Simulation summary

Task: estimate the r²SCAN result for Zr₃TaN₂ (Cmcm, no. 63).
Answer: average volume per atom 15.3 Å³/atom